Within optB88-vdW//r²SCAN+rVV10, the reaction O-[C4H12NSi]* + Ti(NMe2)4 → O-Ti(NMe2)3* + [C4H12NSi]NMe2 (Ti(NMe2)4 = tetrakis(dimethylamido)titanium) at a full inhibitor layer of bis(dimethylamino)dimethylsilane (bound by SiMe2(NMe2)2 + H* → SiC4H12N* + C2H7N; 2.1 per nm²), less one molecule per cell, on amorphous SiO2 with 4.1×10¹⁴ OH/cm² (1.45 nm² cell) (remark: not checked against measurements; a higher saddle may lie on the way; an unconfirmed saddle; one patch of a glass that a learned potential made; the reference layer relaxed to a lower form; the slab has a lower form) is found to have an ETS relative to the separated reactants of 0.45 eV and an activation barrier from the adsorbed state of 1.47 eV. The reaction O-H* + WCl5 → O-WCl4* + HCl at a full inhibitor layer of acetylacetone (enol) (bound by Hacac + OH* → C5H7O2* + H2O; 3.6 per nm²), less one molecule per cell, on amorphous Al2O3 with 7.2×10¹⁴ OH/cm² (1.11 nm² cell) was studied in optB88-vdW//r²SCAN+rVV10 (remark: not checked against measurements; one patch of a glass that a learned potential made; the slab has a lower form; the top may be a constrained point on the way into the layer), where its ETS relative to the separated reactants equals -0.72 eV and its inhibitor-induced shift in transition-state energy (inhibited minus uninhibited surface, each at its best site) equals 0.68 eV. The reaction N-H* + HfCl4 → N-HfCl3* + HCl at a full inhibitor layer of benzotriazole (bound by benzotriazole + NH2* → C6H4N3* + NH3; 3.4 per nm²) on a-Si3N4 surface bearing 4.3 NH2 groups and 4.3 NH groups per nm² (1.16 nm² cell) was studied in ωB97M-V//r²SCAN+rVV10 (remark: not checked against measurements; from a constrained structure, not a true saddle; its edge-sharing tetrahedra may be unusually reactive; one patch of a glass that a learned potential made; the slab has a lower form), where its ETS relative to the separated reactants equals 1.09 eV, its activation barrier from the adsorbed state equals 1.86 eV and its inhibitor-induced shift in transition-state energy (inhibited minus uninhibited surface, each at its best site) equals 2.42 eV. The reaction [C5H14NSi]* + Hf(OiPr)4 → OiPr* + [C5H14NSi]Hf(OiPr)3* (Hf(OiPr)4 = tetraisopropoxohafnium) at a full inhibitor layer of (dimethylamino)trimethylsilane (bound by SiMe3(NMe2) → SiC5H14N* + ½ H2; 2.0 per nm²) on bare W(110) slab (1.48 nm² cell) was studied in optB88-vdW//r²SCAN+rVV10 (remark: not checked against measurements), where its ETS relative to the separated reactants equals 1.36 eV, its activation barrier from the adsorbed state equals 2.46 eV and its reaction energy before product desorption, relative to the separated reactants equals -0.09 eV. The reaction MoCl5 → MoCl4* + Cl* at a full inhibitor layer of pyridine (bound by pyridine → pyridine*; 2.5 per nm²), less one molecule per cell, on bare Ru(0001) (1.57 nm² cell) was studied in rev-vdW-DF2//r²SCAN+rVV10 (remark: not checked against measurements), where its ETS relative to the separated reactants equals -5.11 eV, its activation barrier from the adsorbed state equals 0.11 eV, its inhibitor-induced shift in transition-state energy (inhibited minus uninhibited surface, each at its best site) equals -0.03 eV and its reaction energy before product desorption, relative to the separated reactants equals -5.51 eV. Within rev-vdW-DF2//r²SCAN+rVV10, the reaction MoO2Cl2 → MoO2Cl* + Cl* at a full inhibitor layer of acetylacetone (enol) (bound by Hacac + OH* → C5H7O2* + H2O; 3.3 per nm²), less one molecule per cell, on amorphous HfO2 with 6.7×10¹⁴ OH/cm² (1.19 nm² cell) (remark: not checked against measurements; from a constrained structure, not a true saddle; one patch of a glass that a learned potential made; the top may be a constrained point on the way into the layer) is found to have an ETS relative to the separated reactants of 0.35 eV and an inhibitor-induced shift in transition-state energy (inhibited minus uninhibited surface, each at its best site) of 1.69 eV. Within rev-vdW-DF2//r²SCAN+rVV10, the reaction MoOCl4 → MoOCl3* + Cl* on disordered RuO2 layer on Ru(0001), with 3.8 OH per nm² (a model of ruthenium's native oxide) (1.57 nm² cell) (remark: r2SCAN+rVV10 missed its lab check on barriers; a lower path may exist; a structure isn't fully relaxed; its electronic state is in doubt; one patch of a glass that a learned potential made) is found to have an ETS relative to the separated reactants of -1.00 eV. Within rev-vdW-DF2//r²SCAN+rVV10, the reaction Hf(NMe2)4 → C8H23HfN4* + H* (by C-H scission; Hf(NMe2)4 = tetrakis(dimethylamido)hafnium) at a full inhibitor layer of thiophene (bound by thiophene → C4H3S* + ½ H2; 4.7 per nm²), less one molecule per cell, on bare Cu(111) slab (1.48 nm² cell) (remark: not checked against measurements) is found to have an ETS relative to the separated reactants of 0.54 eV and an activation barrier from the adsorbed state of 1.24 eV. The reaction RuO4 → RuO3* + O* at a full inhibitor layer of pyridine (bound by pyridine → C5H4N* + ½ H2; 4.5 per nm²) on pristine TiN(100) (1.78 nm² cell) was studied in r²SCAN+rVV10 (remark: not checked against measurements; from a constrained structure, not a true saddle; its electronic state is in doubt), where its ETS relative to the separated reactants equals -4.55 eV and its inhibitor-induced shift in transition-state energy (inhibited minus uninhibited surface, each at its best site) equals 2.44 eV. Within r²SCAN+rVV10, the reaction [C4H4N]* + MoCl5 → Cl* + [C4H4N]MoCl4* at a full inhibitor layer of pyrrole (bound by pyrrole → C4H4N* + ½ H2; 4.6 per nm²) on bare Mo(110) slab (1.54 nm² cell) (remark: not checked against measurements; an unconfirmed saddle) is found to have an ETS relative to the separated reactants of -0.84 eV.